First-principles data

We ran ωB97X-D3(BJ) on the gas-phase oxidative addition IrCp + HI → IrHCpI and found that its reaction entropy at 298 K and 1 bar is -168.2 J/(mol K) and its zero-point contribution to the reaction enthalpy is 14.9 kJ/mol.
We ran ωB97X-D3(BJ) on the gas-phase abstraction MoH2(EtCp)2 + OH → MoH2(cyclo[C(CHCH3)CHCHCHCH])(EtCp) + H2O and found that its reaction entropy at 298 K and 1 bar is 15.9 J/(mol K) and its zero-point contribution to the reaction enthalpy is -4.3 kJ/mol.
We ran ωB97X-D3(BJ) on the gas-phase protolysis Hf(N(CH3)2)3Cp + CH3OH → Hf(N(CH3)2)3(CH3O) + CpH and found that its reaction entropy at 298 K and 1 bar is 36.1 J/(mol K) and its zero-point contribution to the reaction enthalpy is -6.4 kJ/mol.
When the reaction Al(CH3)3(g) + Si2Cl6(g) → Al(SiCl3)(CH3)2(g) + SiCl3CH3(g) is calculated with ωB97X-D3(BJ), the reaction entropy at 298 K and 1 bar is 15.9 J/(mol K) and the zero-point contribution to the reaction enthalpy is 4.5 kJ/mol.
When the gas-phase ligand exchange ZrH3F + SiH4 → ZrH4 + SiH3F is calculated with ωB97X-D3(BJ), the reaction entropy at 298 K and 1 bar is -0.2 J/(mol K) and the zero-point contribution to the reaction enthalpy is -2.6 kJ/mol.
When the gas-phase ligand exchange Ti(CH3)2Cp2 + AlH3 → TiH(CH3)2Cp + AlH2Cp is calculated with ωB97X-D3(BJ), the reaction entropy at 298 K and 1 bar is 76.7 J/(mol K) and the zero-point contribution to the reaction enthalpy is -11.0 kJ/mol.
When the gas-phase reaction CoCp(CO)2 + Si(OCH3)(OSiH3)3 → Co(CH3O)(CO)2 + Si(OSiH3)3(cyclo[CHCHCHCHCH]) (second reactant: a molecular model of a methoxy group; surface modeled: silica) is calculated with ωB97X-D3(BJ), the reaction entropy at 298 K and 1 bar is 27.3 J/(mol K) and the zero-point contribution to the reaction enthalpy is -11.6 kJ/mol.
We ran ωB97X-D3(BJ) on the gas-phase protolysis Ga(C2H5)2I + HI → Ga(C2H5)I2 + C2H6 and found that its reaction entropy at 298 K and 1 bar is 10.3 J/(mol K) and its zero-point contribution to the reaction enthalpy is 13.7 kJ/mol.
We ran ωB97X-D3(BJ) on the exchange reaction MoO2Br2(g) + Ga(CH3)3(g) → MoO2(CH3)Br(g) + Ga(CH3)2Br(g) and found that its reaction entropy at 298 K and 1 bar is 9.7 J/(mol K) and its zero-point contribution to the reaction enthalpy is 1.3 kJ/mol.
We ran PBE0-D3(BJ) on the gas-phase reaction Hf(NiPr2)(OMe)3 → Hf(OMe)3 + NiPr2 (remark: not checked against measurements) and found that its reaction entropy at 298 K and 1 bar is 207 J/(mol K).
We ran ωB97X-D3(BJ) on the gas-phase oxidative addition Ir(EtCp)(CO) + Si2H6 → Ir(EtCp)(SiH3)2(CO) and found that its reaction entropy at 298 K and 1 bar is -196.1 J/(mol K) and its zero-point contribution to the reaction enthalpy is 13.0 kJ/mol.
When the exchange reaction Ru(CH3)Cl3(g) + Al(CH3)3(g) → Ru(CH3)2Cl2(g) + Al(CH3)2Cl(g) is calculated with ωB97X-D3(BJ) (remark: a ground state's spin is unsure), the reaction entropy at 298 K and 1 bar is 17.3 J/(mol K) and the zero-point contribution to the reaction enthalpy is 4.8 kJ/mol.
We ran ωB97X-D3(BJ) on the gas-phase abstraction Zn(C2H5)2 + NH2 → Zn(CH3CH)(C2H5) + NH3 and found that its reaction entropy at 298 K and 1 bar is 14.7 J/(mol K) and its zero-point contribution to the reaction enthalpy is 5.1 kJ/mol.
We ran ωB97X-D3(BJ) on the exchange reaction Al(CH3)2Cl(g) + BCl3(g) → Al(CH3)Cl2(g) + BCl2CH3(g) and found that its reaction entropy at 298 K and 1 bar is 6.0 J/(mol K) and its zero-point contribution to the reaction enthalpy is 4.5 kJ/mol.
We ran ωB97X-D3(BJ) on the gas-phase insertion reaction of SiCl2 with Ta(CH3)3Cl2 giving Ta(SiCl3)(CH3)3Cl and found that its reaction entropy at 298 K and 1 bar is -180.8 J/(mol K) and its zero-point contribution to the reaction enthalpy is 4.3 kJ/mol.
We ran ωB97X-D3(BJ) on the gas-phase insertion reaction of GeH2 with ZrCl4 giving Zr(GeH2Cl)Cl3 (remark: the bond is only partly broken in the product) and found that its reaction entropy at 298 K and 1 bar is -142.9 J/(mol K) and its zero-point contribution to the reaction enthalpy is 12.9 kJ/mol.
We ran ωB97X-D3(BJ) on the gas-phase oxidative addition Ir(hfac)(CO) + CH3CH2I -> Ir(C2H5)(hfac)I(CO) (hfac = hexafluoroacetylacetonate) (hfac: hexafluoroacetylacetonate) and found that its reaction entropy at 298 K and 1 bar is -187.3 J/(mol K) and its zero-point contribution to the reaction enthalpy is 4.6 kJ/mol.
When the gas-phase reaction WH2Cp2 + BCl3 → WHCp2Cl + BHCl2 is calculated with ωB97X-D3(BJ), the reaction entropy at 298 K and 1 bar is 11.9 J/(mol K) and the zero-point contribution to the reaction enthalpy is 3.8 kJ/mol.
When the gas-phase ligand exchange Hf(N(CH3)2)4 + Al(CH3)3 → Hf(N(CH3)2)3(CH3) + Al(N(CH3)2)(CH3)2 is calculated with ωB97X-D3(BJ), the reaction entropy at 298 K and 1 bar is -6.9 J/(mol K) and the zero-point contribution to the reaction enthalpy is 4.2 kJ/mol.
We ran ωB97X-D3(BJ) on the gas-phase oxidative addition Ru(CO)3 + HF → RuHF(CO)3 and found that its reaction entropy at 298 K and 1 bar is -142.3 J/(mol K) and its zero-point contribution to the reaction enthalpy is 5.3 kJ/mol.
When the gas-phase oxidative addition WCp2 + Cl2 → WCp2Cl2 is calculated with ωB97X-D3(BJ), the reaction entropy at 298 K and 1 bar is -174.4 J/(mol K) and the zero-point contribution to the reaction enthalpy is 16.0 kJ/mol.
We ran ωB97X-D3(BJ) on the gas-phase protolysis SiHI2OCH3 + CH3OH → SiI2(OCH3)2 + H2 and found that its reaction entropy at 298 K and 1 bar is -54.8 J/(mol K) and its zero-point contribution to the reaction enthalpy is -18.0 kJ/mol.
When the gas-phase abstraction Ti(CH3CH(CH3)O)4 + H → Ti(CH3CH(CH2)O)(CH3CH(CH3)O)3 + H2 is calculated with ωB97X-D3(BJ), the reaction entropy at 298 K and 1 bar is 24.7 J/(mol K) and the zero-point contribution to the reaction enthalpy is -12.6 kJ/mol.
We ran ωB97X-D3(BJ) on the gas-phase formation of Ti(NH2)2F2 and HF from Ti(NH2)F3 and NH3 by protonolysis and found that its reaction entropy at 298 K and 1 bar is -7.6 J/(mol K) and its zero-point contribution to the reaction enthalpy is -6.0 kJ/mol.